{"compound": "Cs3NaPb4", "space_group": "Cmcm", "system": "(041) surface", "method": "r²SCAN", "remark": "may be polar", "surface energy per unit area [J/m^2]": 0.2}
{"compound": "CuAu-I-type PtMn", "system": "(112) face", "method": "r²SCAN", "surface energy per unit area [J/m^2]": 2.1}